DFT results

trigonal MoN (P3m1), H$_\text{N}$, 1 of 18 replaced / PBEsol / substitutional energy 0.3 eV
tetragonal Ba$_{3}$SiO$_{5}$ (I4/mcm), Na$_\text{Ba}$ (10-fold site), 1 of 12 replaced / r2SCAN+D3(BJ)-ATM (remark: doubtful: it includes the strain energy of another functional's geometry) / substitutional energy 4.6 eV
Mg5Ag6Al (C2/m), Ga substituting for Mg (site 3 of 3), 1 in 10 / r²SCAN / substitutional energy 0.5 eV
hexagonal Ti$_{5}$Ge$_{3}$ (P6$_{3}$/mcm), Cu$_\text{Ge}$, 1 of 12 replaced / PBEsol / substitutional energy 2.1 eV
Ti2SiN (P63/mmc), Sn substituting for Si, 1 in 8 / PBEsol / substitutional energy 0.9 eV
Y2ZnGeN4 (Pm), As substituting for N (next to 2 Ge), 1 in 16 / PBEsol / substitutional energy -1.3 eV
trigonal Ag$_{2}$HPO$_{4}$ (P3$_{1}$12), Cd$_\text{Ag}$ (5-fold site), 1 of 6 replaced / HSE06 (remark: doubtful: it includes the strain energy of another functional's geometry) / substitutional energy -0.3 eV
trigonal WMo$_{2}$S$_{5}$Te (P3m1), As$_\text{Te}$, 1 of 7 replaced / vdW-DF2 (remark: doubtful: it includes the strain energy of another functional's geometry) / substitutional energy 0.0 eV
τ-MnAl, Fe$_\text{Al}$, 1 of 16 replaced / PBEsol / substitutional energy 0.7 eV
alpha-CdP$_{2}$, Br$_\text{P}$ (site 2 of 2), 1 of 16 replaced / LDA (remark: doubtful: it includes the strain energy of another functional's geometry) / substitutional energy 0.2 eV
tetragonal Y$_{2}$Ir$_{3}$GaSi$_{4}$ (P$\bar{4}$m2), Al$_\text{Ga}$, 1 of 4 replaced / r2SCAN-L (remark: doubtful: it includes the strain energy of another functional's geometry) / substitutional energy -0.6 eV
FrRb2Ag3As2 (R-3m), Si substituting for As, 1 in 8 / rVV10 / substitutional energy 1.9 eV
MgC2 (P42/mnm), Cu substituting for Mg, 1 in 16 / BLYP (remark: doubtful: it includes the strain energy of another functional's geometry) / substitutional energy 3.5 eV
trigonal InAlAs$_{2}$ (P3m1), Mg$_\text{Al}$, 1 of 9 replaced / MS2 (remark: doubtful: it includes the strain energy of another functional's geometry) / substitutional energy 0.5 eV
ScTl2BiS4 (P2/m), Cl substituting for S (6-fold site), 1 in 16 / HSE06 (remark: doubtful: it includes the strain energy of another functional's geometry) / substitutional energy 0.0 eV
hexagonal NbNi$_{2}$Al (P6$_{3}$/mmc), Ga$_\text{Al}$, 1 of 8 replaced / r2SCAN+SOC / substitutional energy 0.3 eV
beta′-Mg$_{9}$Si$_{5}$, Bi$_\text{Mg}$ (11-fold site), 1 of 18 replaced / MS-PBEl (remark: doubtful: it includes the strain energy of another functional's geometry) / substitutional energy 1.4 eV
LiUO3 (R3c), Hg substituting for Li, 1 in 8 / MACE-MPA-0 (machine-learned potential) / substitutional energy 4.2 eV
monoclinic Cd$_{2}$Zn$_{3}$S$_{2}$Te$_{3}$ (Cm), In$_\text{Cd}$ (next to 4 Te), 1 of 6 replaced / HSE06 (remark: doubtful) / substitutional energy 1.1 eV
tetragonal Sr$_{3}$SiO$_{5}$ (P4/ncc), Se$_\text{O}$ (5-fold site), 1 of 20 replaced / r2SCAN+D3(BJ)-ATM / substitutional energy 3.3 eV
U2RhC2 (I4/mmm), B substituting for C, 1 in 10 / r²SCAN (remark: doubtful) / substitutional energy 1.1 eV
trigonal Sn$_{2}$GeS$_{2}$Se$_{4}$ (P3m1), Ga$_\text{Sn}$ (next to 3 S and 3 Se), 1 of 8 replaced / r2SCAN+D3(BJ)-ATM / substitutional energy 0.6 eV
rhombohedral InAlAsSb (R3m), Sn$_\text{Sb}$ (next to 1 Al and 3 In), 1 of 8 replaced / HSE06 (remark: doubtful: it includes the strain energy of another functional's geometry) / substitutional energy 0.9 eV
trigonal In$_{2}$Ga$_{2}$SSe$_{3}$ (P3m1), Zn$_\text{In}$ (next to 1 In and 3 S), 1 of 8 replaced / r2SCAN+rVV10 (remark: doubtful: it includes the strain energy of another functional's geometry) / substitutional energy 0.6 eV